1. wurtzite GaN [P63mc], Co on Ga's site, net spin 4 μB at charge 0 and 3 μB at charge -1: r2SCAN + one-dimensional multiphonon theory with HSE06 coupling (remark: other routes probably dominate; depends on where the coupling is taken; such values missed their lab check badly, and real capture can be far faster) electron capture cross-section σn at 300 K via direct multiphonon emission, defect charge q = 0 before capture 1.4e-19 cm²
2. P-doped 2H-WSe2 (P63/mmc, 6.25% of Se sites substituted, 2.0×10²¹ cm⁻³), ordered uncharged dopants in a bulk layered crystal, r2SCAN+rVV10-optimized lattice of the undoped material, spin-orbit effects ignored: HSE06 on r2SCAN+rVV10 geometries (remark: not checked against measurements) dopant-induced VB edge shift (host-core reference) 0.478 eV, unfolded weight at the valence band edge Ev 74 %, P character at the top of the valence band 15 %, energy shift of the bottom of the conduction band on doping, with the cores of the host atoms lined up 0.083 eV, retained spectral weight at the conduction band minimum (CBM) 96 %, P character of the CBM 0.9 %
3. *Pt(CH3)2 + *H → *Pt(CH3) + *CH4 on Pt(111): harmonic transition-state theory on rev-vdW-DF2 (remark: this method missed its lab check on barriers) log₁₀(k1/s⁻¹), forward step, per site with θ = 1 for each adsorbed reactant, T = 200 °C 3.8, log₁₀(k1/s⁻¹), forward step, per site with θ = 1 for each adsorbed reactant, T = 300 °C 5.4, log₁₀(k1/s⁻¹), forward step, per site with θ = 1 for each adsorbed reactant, T = 400 °C 6.5, log10(k_rev/s⁻¹) at 300 °C, per site at unit coverages 5.1
4. Ti(N(CH3)2)2(HCl)NCl adsorbed on N/Ti-terminated TiN(100): rev-vdW-DF2 adsorbate net charge from Bader charge analysis -1.23 e, work function shift on adsorption at 1 adsorbate per 1.34 nm² 0.57 eV, highest harmonic wavenumber of the adsorbate 3055 1/cm
5. NF3 adsorption complex on hydroxylated m-HfO2(-111) (2.3 terminal OH/nm², 2.3 bridging OH/nm², 2.3 H2O/nm²), 0.76 intact molecules per nm²: r2SCAN+rVV10 (remark: at best metastable, as a reacted form is lower in r2SCAN+rVV10) shortest adsorbate–surface N–Hf distance 2.69 Å, largest Δd(F-N) on adsorption -0.018 Å
6. the reaction Ti(N(CH3)2)(Cp)* → Ti(Cp)* + N(CH3)2* on Al-terminated Al3Ti(110): r2SCAN+rVV10//rev-vdW-DF2 (remark: the same calculation in rev-vdW-DF2 missed its lab check; the program warned about an electronic state) energy barrier for the surface reaction from the adsorbed initial state 0.81 eV
7. c-silicon, substitutional tungsten impurity (WSi), global-minimum configuration found for each charge state: HSE06 relaxation volume in charge state -1 with the Fermi level at the valence band maximum 4.9 Å3, charge-state -1 relaxation volume, Fermi level pinned to the conduction band edge 7.7 Å3, (dE_f/dε_∥)_min over orientations, (001) biaxial strain, tension positive, q = -1, EF = E_VBM -51 meV/%, maximum dE_f/dε over defect orientations for biaxial tensile strain in the (001) plane, q = -1, EF at the VBM -11 meV/%, strain derivative of the defect formation energy for uniaxial stress along [110] (tensile strain positive), charge state -1, EF at the VBM, minimum over defect orientations -24 meV/%, formation energy change per unit tensile strain under [110] uniaxial stress, highest value over orientations, q = -1, EF at the valence band maximum -5 meV/%
8. O at the fcc Rh Σ5 (310)[001] symmetric tilt GB, solute concentration at the boundary of 1 atom/0.91 nm²: r2SCAN (remark: only its sign was checked against measurements) change in ideal work of separation per segregant atom, Rice-Wang thermodynamic model, segregant at its most favourable site on either fracture surface (negative if embrittling) -2.10 eV, W_sep(segregated) − W_sep(clean), solute at the lowest-energy site on either fracture surface -0.37 J m⁻²
9. diamond-cubic germanium [Fd-3m], oxygen–vacancy complex (O_i–V_Ge), at the measured lattice, charge -1, spin 1/2, about Cs symmetry, nucleus: Ge with 4 Ge at 2.46 to 2.55 Å, 5.55 Å from the atom with the most spin: DD-PBE0 on HSE06 geometries (remark: probably depends on the cell's size; sensitive to the k-mesh; the isotropic part lacks core polarization) isotropic hyperfine coupling A_iso of the ⁷³Ge nucleus -31.9 MHz, ⁷³Ge dipolar hyperfine constant T (A∥ = a_iso + 2T) -2.14 MHz
10. Ir(cod)Cp adsorbed on Ir(111), cod: 1,5-cyclooctadiene: r2SCAN+rVV10//rev-vdW-DF2 (remark: the same calculation in rev-vdW-DF2 missed its lab check) formation energy (against Ir(cod)Cp(g)) -1.56 eV, formation energy (reference species: Ir(s), CH4(g), H2(g)) 14.49 eV
11. bare NiAl(110), In atom (in C2H6In; bonded to 2 C, and to 2 Ni and 2 Al of the surface) of reacted InMe3 (split into C2H6In (on Al and Ni) and CH3 (on Al and Ni)), coverage 1.08 per nm²: PBEsol ΔSCF on r2SCAN+rVV10 geometries (remark: not checked against measurements; other products may be lower) core-level In 3d5/2 binding-energy shift (relative to In bonded to 3 C in gaseous InMe3, after adding the adsorbate-free surface's work function) -2.00 eV
12. amorphous In-Ga-Zn-O (In:Ga:Zn = 1:3:2), O atom (bonded to 1 In, 1 Ga and 1 Zn at 1.81 to 2.09 Å), pristine, quenched model 7: LAK on r2SCAN geometries (remark: such values missed their lab check; a learned potential made the glass) ¹⁷O C_Q 4.71 MHz
13. wurtzite AlN [P63mc], N on Al's site, charge -2, spin 1, about Cs symmetry, nucleus: Al with 4 N at 1.88 to 1.89 Å, 4.47 Å from the atom with the most spin, mean of 2 alike: r2SCAN on HSE06 geometries aluminum-27 nuclear quadrupole coupling eQV_zz/h -0.82 MHz, Voronoi spin population of the atom 0.002 electrons
14. the reaction HI* → H* + I* on Al-terminated θ-CuAl2(001) precovered with 13.7 O per nm², 1.46 nm² cell: harmonic transition-state theory on RPBE//rev-vdW-DF2 (remark: the surface itself rearranges; the layer rearranges into a lower form than its reference; the layer has a lower arrangement that the search missed; the barrier may be far too high, as the path may not begin at the reactant's lowest pose; the saddle has no imaginary mode on a rigid slab; counts from the reactant's rearranged layer; the top may be too high, as its layer is in a higher form than the reactant's; may include a further rebuilding of the surface; the saddle is mainly another motion than the bond's breaking) log10(k_rev/s⁻¹) at 300 °C, per site at unit coverages -21.9
15. bare Mo(110), reaction SiH3(NiPr2) → C6H16NSi* + H* (by C-H scission; SiH3(NiPr2) = (diisopropylamino)silane), 1.12 nm² cell, gas at 10 Pa: transition-state theory on optB88-vdW//r2SCAN+rVV10 (remark: r2SCAN+rVV10 missed its lab check on sticking probabilities; with estimated vibrations) lg(k/s⁻¹) for the reaction starting from the adsorbed state, 250 °C 5.7
16. 5-layer stack of WS2 in AbA BcB CaC AbA BaB stacking, stacking notation starts at the bottom, capitals mark anions: r2SCAN+rVV10 distance between neighboring atomic planes at the interface of layers 1 and 2 from the bottom 3.128 Å, distance between neighboring atomic planes at the interface of layers 2 and 3 from the bottom 3.118 Å, distance between neighboring atomic planes at the interface of layers 3 and 4 from the bottom 3.117 Å, distance between neighboring atomic planes at the interface of layers 4 and 5 from the bottom 3.135 Å
17. Sr + Re system (two neutral atoms in free space), zero of energy at infinitely separated atoms, lowest electronic state obtained: scalar-relativistic PBE0 (remark: not checked against measurements; lacks spin-orbit coupling, which matters here) pair potential V(r) at r = 1.1 Å 143.4 eV, pair potential V(r) at r = 1.2 Å 91.28 eV, pair potential V(r) at r = 1.3 Å 58.59 eV, pair potential V(r) at r = 1.4 Å 37.27 eV, pair potential V(r) at r = 1.5 Å 23.47 eV, pair potential V(r) at r = 1.6 Å 14.68 eV
18. porous organosilicate glass (SiCOH) with two methyl groups to three Si (modelled as Si27C18O45H54), reaction Si-O + HBr → Si-Br + H-O of one molecule with one Si-O bond, at one 1.61 Å bond picked as typical, with the attacked Si bonded to 4 O, and the leaving O to 2 Si at an angle of 143° to the bond: r2SCAN+rVV10 (remark: the glass is a bond-switching model; the highest of 2 saddles) zero-point correction to ETS, with the free gas and the empty glass as reference 0.12 eV
19. CH2 precursor or gas species adsorbed on hydroxylated anatase TiO2(001), terminal OH site density 4.7/nm², 0.78 intact molecules per nm²: r2SCAN+rVV10 (remark: the real surface's reconstruction is left out; at best metastable, as a reacted form is lower in r2SCAN+rVV10) deformation energy of the substrate 0.85 eV, adsorbate deformation energy 0.15 eV, interaction energy between the distorted adsorbate and distorted surface -3.36 eV, nonlocal vdW term of the adsorption energy -0.13 eV, change in zero-point vibrational energy on adsorption 0.25 eV, highest harmonic vibrational frequency of the adsorbate 3145 1/cm
20. MoSi2 (C11b), (112)[1-10] symmetric tilt GB, Al on Si site, energetically preferred site, 0.82 nm² of boundary area per solute atom: r2SCAN distance between the aluminum solute and its closest silicon neighbor 2.59 Å, distance between the aluminum solute and its closest molybdenum neighbor 2.65 Å, Bader charge of the aluminum solute 1.90 e, Voronoi cell volume of the Al solute 13.9 Å3
21. HN(CH3)2 adsorbed on Si-terminated HfSi(210) (axes b < c < a): optB88-vdW//rev-vdW-DF2 (remark: the same calculation in rev-vdW-DF2 missed its lab check) ΔE_ads (negative for stable adsorption) -1.59 eV, formation energy relative to CH4(g), NH3(g) and H2(g) 0.28 eV
22. amorphous Al2O3 surface with an OH density of 7.2 nm⁻², reaction O-H* + Hf(MeCp)2Me2 → O-Hf(MeCp)2Me* + CH4 (Hf(MeCp)2Me2 = dimethylbis(methylcyclopentadienyl)hafnium), A = 2.22 nm², P = 10 Pa: transition-state theory on rev-vdW-DF2//r2SCAN+rVV10 (remark: this method missed its lab check on sticking probabilities; includes a surface proton's move; one patch of a glass that a learned potential made; the slab has a lower form) log₁₀ of the net reaction rate per surface site (s⁻¹) at 150 °C, side reactions ignored 3.9, log₁₀ of the net reaction rate per surface site (s⁻¹) at 250 °C, side reactions ignored 2.8, log₁₀ of the net reaction rate per surface site (s⁻¹) at 350 °C, side reactions ignored 1.8, log₁₀ of the net reaction rate per surface site (s⁻¹) at 450 °C, side reactions ignored 1.2
23. HCHO on the Si-terminated (111) surface of NiSi2: RPBE//rev-vdW-DF2 (remark: the same calculation in rev-vdW-DF2 missed its lab check on binding energies) adsorption Gibbs free energy ΔG_ads(T, p) at T = 200 °C and p = 10 Pa, harmonic approximation 0.41 eV, adsorption Gibbs free energy ΔG_ads(T, p) at T = 300 °C and p = 10 Pa, harmonic approximation 0.67 eV, adsorption Gibbs free energy ΔG_ads(T, p) at T = 400 °C and p = 10 Pa, harmonic approximation 0.93 eV
24. 4H-silicon carbide, interstitial oxygen (O_i), 4H polytype, charge -1, spin 1/2, about Cs symmetry, nucleus: C with 4 Si at 1.82 to 1.88 Å, 1.88 Å from the atom with the most spin: PBEsol on HSE06 geometries (remark: this charge is never the stable one; probably depends on the cell's size; rough, as it's sensitive to the k-mesh) ¹³C Fermi contact term a 17.0 MHz, dipolar part of the ¹³C hyperfine interaction, (A∥ − A_iso)/2 1.54 MHz